Calculated properties

| Formula | Symmetry | Method | Direct absorption edge (α = 1 μm⁻¹) [eV] | Theoretical optical absorption onset relative to E_g [eV] | Direct absorption edge (α = 10 μm⁻¹) [eV] | Direct optical absorption coefficient α at λ = 589 nm [per μm] | η_max of an ideal 0.5 μm thick solar cell (direct transitions only) [%] |
|---|---|---|---|---|---|---|---|
| K2RuF8 | C2/m | r²SCAN shifted to the HSE06 gap | 3.74 | 0.19 | 4.94 | 0.00 | 0.6 |
| MnSc2TiO6 | R3 | r²SCAN+U shifted to the HSE06 gap | 3.71 | 0.00 | 3.82 | 0.00 | 0.5 |
| CsCO2F | P21/m | r²SCAN shifted to the HSE06 gap | 7.97 | 1.13 | 8.61 | 0.00 | 0.0 |
| Rb2NaAsO4 | P21/m | r²SCAN shifted to the HSE06 gap | 6.18 | 0.71 | 6.67 | 0.00 | 0.0 |
| Na4NiSeO6 | C2 | r²SCAN+U shifted to the HSE06 gap | 4.10 | 0.77 | 4.84 | 0.00 | 0.3 |
| Cs2BeTiS4 | Fddd | r²SCAN+rVV10 shifted to the HSE06 gap | 3.50 | 0.30 | 3.60 | 0.00 | 1.8 |
| Na2Zn3F8 | C2/m | r²SCAN shifted to the HSE06 gap | 7.55 | 0.82 | 8.47 | 0.00 | 0.0 |
| Sr2CaUO6 | P2_1/c | r²SCAN shifted to the HSE06 gap with spin–orbit coupling | 4.01 | 0.17 | 5.52 | 0.00 | 0.0 |
| RbLi2(OH)3 | P21/m | r²SCAN shifted to the HSE06 gap | 6.46 | 0.06 | 7.35 | 0.00 | 0.0 |
| Cs2PbCl3F | Immm | r²SCAN+rVV10 shifted to the HSE06 gap | 3.72 | 0.00 | 4.53 | 0.00 | 0.5 |
| K5Hf2F13 | C2/m | r²SCAN shifted to the HSE06 gap | 9.21 | 0.45 | 9.76 | 0.00 | 0.0 |
| Rb2Na4Be2O5 | P4_2/mnm | r²SCAN shifted to the HSE06 gap | 4.62 | 0.48 | 5.90 | 0.00 | 0.0 |
| NaNiAsO4 | R-3 | r²SCAN+U shifted to the HSE06 gap | 5.37 | 0.62 | 5.64 | 0.00 | 0.0 |
| BaMo2O5(SeO3)2 | Cmc21 | r²SCAN shifted to the HSE06 gap | 4.04 | 0.16 | 4.33 | 0.00 | 0.0 |
| Sr6Mg7H26 | C2/m | r²SCAN shifted to the HSE06 gap | 4.35 | 0.41 | 4.95 | 0.00 | 0.0 |
| Rb2GeO2S | P-1 | r²SCAN shifted to the HSE06 gap | 4.47 | 0.28 | 5.65 | 0.00 | 0.0 |
| Li2CaTa2O7 | I4/mmm | r²SCAN shifted to the HSE06 gap | 4.90 | 1.24 | 5.10 | 0.00 | 0.0 |
| CsTlZnF6 | Imma | r²SCAN shifted to the HSE06 gap | 4.44 | 0.76 | 5.38 | 0.00 | 0.0 |
| BaCr4Sb2O12 | I4/m | r²SCAN+U shifted to the HSE06 gap | 4.85 | 0.17 | 5.21 | 0.00 | 0.0 |
| Cs4Y2O4(O2) | C2/m | r²SCAN shifted to the HSE06 gap | 4.14 | 0.10 | 5.08 | 0.00 | 0.0 |
| LiGa2NbO6 | C2/c | r²SCAN shifted to the HSE06 gap | 5.18 | 0.25 | 5.66 | 0.00 | 0.0 |
| LiGaSeS | Cc | r²SCAN shifted to the HSE06 gap | 3.70 | 0.09 | 4.23 | 0.00 | 0.6 |
| C8H16MnN6O8 | P21/c | r²SCAN+rVV10 shifted to the HSE06 gap | 4.79 | 0.08 | 5.72 | 0.00 | 0.0 |
| C6H4Ag2N8 | Pna21 | r²SCAN+rVV10 shifted to the HSE06 gap | 3.19 | 0.35 | 4.83 | 0.00 | 2.9 |
| C8H13Br2NO4 | P2_1 | r²SCAN+rVV10 shifted to the HSE06 gap | 4.75 | 0.17 | 6.05 | 0.00 | 0.0 |
| C15H13FN2O | C2 | r²SCAN+rVV10 shifted to the HSE06 gap | 4.14 | 0.22 | 4.29 | 0.00 | 0.0 |
| C18H20CuN2O4 | P-1 | r²SCAN+rVV10 shifted to the HSE06 gap | 4.15 | 1.02 | 4.23 | 0.00 | 0.3 |
| RbCdInCl6 | P312 | r²SCAN+rVV10 shifted to the HSE06 gap | 5.36 | 0.31 | 5.77 | 0.00 | 0.0 |
| Ba3Al2(HPO3)6 | R-3 | r²SCAN shifted to the HSE06 gap | 7.47 | 0.36 | 8.29 | 0.00 | 0.0 |
| orthorhombic BiFeO3 | - | r²SCAN+U shifted to the HSE06 gap | 3.14 | 0.21 | 3.29 | 0.00 | 3.5 |
| H2Si2O3 | R-3 | r²SCAN+rVV10 shifted to the HSE06 gap | 8.81 | 0.72 | 8.99 | 0.00 | 0.0 |
| epsilon-Bi2O3 | - | r²SCAN shifted to the HSE06 gap | 3.55 | 0.27 | 4.16 | 0.00 | 1.0 |